{"compound": "monoclinic B9GeAl2Sb12", "space_group": "Cm, no. 8", "system": "pair in the far arrangement", "method": "r²SCAN", "remark": "doubtful: it includes the strain energy of another functional's geometry", "energy change ΔE on forming the pair from isolated defects [eV]": -0.351}